Computed values

Within r2SCAN, calcium magnesium niobium oxide (Ca₃MgNb₂O₉) [P2₁/c, No. 14] is found to have a minimum niobium–oxygen bond distance d_min of 1.91 Å, a minimum magnesium–oxygen bond distance d_min of 2.07 Å and a minimum calcium–oxygen bond distance d_min of 2.33 Å.

Sc₅RhPd₄ intermetallic [P4/mmm, No. 123] was studied in r2SCAN, where its minimum scandium–rhodium bond distance d_min equals 2.80 Å and its minimum scandium–palladium bond distance d_min equals 2.84 Å.

Ag₈Au₂Ga intermetallic [C2/m, No. 12] was studied in r2SCAN, where its minimum silver–gallium bond distance d_min equals 2.86 Å, its shortest Ag–Ag distance equals 2.87 Å and its minimum silver–gold bond distance d_min equals 2.89 Å.

Within r2SCAN+rVV10, C₈H₂₄Cl₂N₄ [P2₁/c, No. 14] is found to have a minimum hydrogen–nitrogen bond distance d_min of 1.02 Å, a minimum carbon–hydrogen bond distance d_min of 1.09 Å and a minimum hydrogen–chlorine bond distance d_min of 2.09 Å.

Within r2SCAN, Ti2AuAl [P4/mmm] is found to have a minimum gold–aluminum bond distance d_min of 2.78 Å and a shortest Ti–Ti distance of 2.78 Å.

BaRh2Bi2 [I4/mmm] was studied in r2SCAN+rVV10, where its minimum rhodium–bismuth bond distance d_min equals 2.67 Å and its minimum barium–bismuth bond distance d_min equals 3.72 Å.

Mg₂Pd₄Ga₃ intermetallic [C2/m, No. 12] was studied in r2SCAN, where its minimum palladium–gallium bond distance d_min equals 2.52 Å and its minimum magnesium–palladium bond distance d_min equals 2.68 Å.

Within r2SCAN, NaCdScF6 [P42nm] is found to have a minimum scandium–fluorine bond distance d_min of 2.02 Å, a minimum cadmium–fluorine bond distance d_min of 2.21 Å and a minimum sodium–fluorine bond distance d_min of 2.24 Å.

Within r2SCAN+rVV10, C22H14F2 [P-1] is found to have a minimum carbon–hydrogen bond distance d_min of 1.08 Å, a minimum carbon–fluorine bond distance d_min of 1.36 Å and a shortest C–C distance of 1.37 Å.

Within r2SCAN+rVV10, C₃H₇CdCl₂NO₂ [Pna2₁, No. 33] is found to have a minimum nitrogen–hydrogen bond distance d_min of 1.03 Å, a minimum hydrogen–carbon bond distance d_min of 1.09 Å, a minimum carbon–oxygen bond distance d_min of 1.25 Å, a minimum cadmium–oxygen bond distance d_min of 2.33 Å, a minimum hydrogen–chlorine bond distance d_min of 2.46 Å and a minimum cadmium–chlorine bond distance d_min of 2.58 Å.

Within r2SCAN, Sc₂Mg₂Zn intermetallic [I4/mmm, No. 139] is found to have a minimum scandium–zinc bond distance d_min of 2.87 Å and a shortest Mg–Mg distance of 3.06 Å.

Within r2SCAN, MgGeSiO5 [C2/c] is found to have a minimum silicon–oxygen bond distance d_min of 1.63 Å, a minimum germanium–oxygen bond distance d_min of 1.80 Å and a minimum magnesium–oxygen bond distance d_min of 1.94 Å.